Relaxed structures from a DFT study of Co on C's site in SiC (P63mc)

They can include metastable forms and reference structures, such as a clean host or a free molecule. Learned potentials proposed many of the starting structures, and made any amorphous part.

A periodic cell (C47CoSi48, charge +2, atomic moments summing to 1 μB), relaxed in r2SCAN with forces of up to 0.17 eV/Å left:
96
Lattice="0 0 10.0772 9.2335 5.3309 0 0 10.6619 0" pbc="T T T"
Si 4.605 2.663 0.003
Si 3.061 5.33 0.004
Si 1.529 7.988 0.001
Si 4.606 7.986 0.005
Si 6.146 10.655 0.004
Si 9.216 10.663 0.006
Co 1.046 11.242 1.428
C 1.545 2.642 1.886
C 4.623 2.67 1.891
C 3.071 5.314 1.892
C 6.169 5.351 1.873
C 1.535 7.957 1.898
C 4.597 7.994 1.895
C 7.654 8.015 1.893
C 9.221 10.649 1.896
C 3.069 10.672 1.891
C 6.14 10.668 1.892
C 7.717 13.334 1.876
Si 1.527 4.444 2.541
Si 4.617 4.434 2.532
Si 7.648 4.42 2.535
Si 3.082 7.078 2.537
Si 6.132 7.121 2.534
Si 4.619 9.766 2.543
Si 7.672 9.792 2.536
Si 6.148 12.447 2.533
Si 9.231 12.416 2.537
Si 3.111 1.797 2.567
Si 9.157 7.262 2.645
Si 1.66 9.623 2.676
C 3.068 1.772 4.438
C 1.531 4.435 4.424
C 4.61 4.437 4.415
C 7.702 4.449 4.404
C 3.069 7.096 4.425
C 6.14 7.11 4.42
C 4.608 9.772 4.426
C 7.681 9.774 4.423
C 6.147 12.44 4.416
C 9.227 12.427 4.423
C 9.209 7.123 4.474
C 1.543 9.742 4.494
Si 3.072 5.323 5.05
Si 6.136 5.338 5.034
Si 7.69 13.311 5.036
Si 1.538 2.671 5.067
Si 4.616 2.666 5.054
Si 9.228 5.329 5.054
Si 1.534 7.955 5.08
Si 4.602 7.993 5.053
Si 7.657 8.012 5.07
Si 3.086 10.66 5.073
Si 6.147 10.663 5.051
Si 9.221 10.652 5.053
C 1.524 2.66 6.95
C 4.604 2.661 6.935
C 3.063 5.321 6.933
C 6.133 5.321 6.913
C 9.211 5.323 6.935
C 1.529 7.974 6.948
C 4.601 7.992 6.935
C 7.669 8.005 6.939
C 6.139 10.66 6.934
C 9.219 10.654 6.936
C 7.675 13.32 6.918
C 3.066 10.657 6.954
Si 1.524 0.883 7.542
Si 7.65 6.227 7.516
Si 9.216 14.184 7.523
Si 6.141 3.549 7.553
Si 3.072 3.551 7.563
Si 1.525 6.201 7.573
Si 4.596 6.215 7.557
Si 3.066 8.872 7.565
Si 6.132 8.887 7.57
Si 9.213 8.884 7.563
Si 7.679 11.541 7.558
Si 4.611 11.552 7.564
C 7.62 6.234 9.408
C 9.206 14.171 9.421
C 1.526 0.883 9.463
C 6.14 3.549 9.452
C 3.073 3.554 9.457
C 1.523 6.213 9.467
C 4.593 6.215 9.455
C 3.066 8.871 9.459
C 6.138 8.883 9.464
C 9.213 8.885 9.458
C 7.678 11.542 9.457
C 4.614 11.553 9.458
Si 9.12 5.292 9.797
Si 1.526 2.711 10.053
Si 6.117 5.324 10.06
Si 7.676 8.001 10.075
Si 3.112 10.632 10.051
Si 7.667 13.309 10.063

A periodic cell (C47CoSi48, charge +1), relaxed in DD-RSH-CAM with forces of up to 0.13 eV/Å left:
96
Lattice="0 0 10.0772 9.2335 5.3309 0 0 10.6619 0" pbc="T T T"
Si 4.603 2.659 0.002
Si 3.064 5.322 0.006
Si 1.522 7.984 0.006
Si 4.601 7.986 0.007
Si 7.674 7.992 0.006
Si 6.138 10.658 0.007
Si 9.214 10.658 0.008
Co 0.931 0.538 1.511
C 1.528 2.656 1.898
C 4.616 2.667 1.891
C 3.09 5.305 1.893
C 6.197 5.35 1.874
C 1.552 7.916 1.903
C 4.596 7.995 1.897
C 7.63 8.052 1.902
C 9.22 10.648 1.897
C 3.06 10.66 1.898
C 6.135 10.688 1.894
C 7.728 13.357 1.875
Si 1.536 4.44 2.533
Si 4.64 4.433 2.522
Si 7.774 4.49 2.471
Si 3.089 7.062 2.534
Si 6.132 7.123 2.529
Si 4.61 9.775 2.533
Si 7.659 9.809 2.534
Si 9.232 12.414 2.53
Si 6.156 12.467 2.522
Si 3.087 1.785 2.562
Si 9.123 7.279 2.654
Si 1.629 9.595 2.656
C 3.063 1.771 4.44
C 1.535 4.44 4.424
C 4.619 4.437 4.41
C 7.723 4.461 4.37
C 3.076 7.093 4.424
C 6.145 7.114 4.42
C 4.611 9.774 4.424
C 7.679 9.783 4.425
C 6.15 12.447 4.41
C 9.231 12.43 4.42
C 9.206 7.148 4.493
C 1.557 9.732 4.494
Si 0.007 0.006 5.041
Si 4.614 2.666 5.046
Si 3.079 5.321 5.047
Si 6.157 5.333 5.015
Si 4.606 7.994 5.049
Si 6.146 10.671 5.047
Si 9.225 10.657 5.049
Si 7.694 13.331 5.015
Si 1.536 2.677 5.072
Si 1.541 7.956 5.078
Si 7.659 8.022 5.078
Si 3.084 10.656 5.073
C 4.605 2.66 6.931
C 3.066 5.318 6.934
C 6.14 5.32 6.9
C 9.217 5.323 6.932
C 1.532 7.968 6.945
C 4.601 7.991 6.935
C 7.665 8.008 6.945
C 6.136 10.661 6.934
C 9.219 10.654 6.935
C 7.675 13.322 6.9
C 1.526 2.66 6.954
C 3.065 10.655 6.955
Si 6.144 3.55 7.547
Si 7.655 6.225 7.519
Si 9.216 14.182 7.52
Si 1.524 0.882 7.562
Si 3.071 3.547 7.569
Si 1.527 6.199 7.575
Si 4.603 6.211 7.553
Si 3.063 8.871 7.569
Si 6.131 8.888 7.574
Si 9.213 8.882 7.568
Si 7.678 11.546 7.554
Si 4.606 11.55 7.569
C 6.141 3.548 9.448
C 7.626 6.228 9.398
C 9.204 14.156 9.399
C 1.521 0.88 9.471
C 3.066 3.547 9.461
C 1.525 6.205 9.467
C 4.594 6.213 9.452
C 3.059 8.869 9.463
C 6.134 8.883 9.467
C 9.209 8.88 9.463
C 4.602 11.546 9.461
C 7.675 11.537 9.453
Si 9.114 5.265 9.871
Si 1.514 2.685 10.066
Si 6.125 5.326 10.06
Si 3.08 10.633 10.065
Si 7.672 13.306 10.061
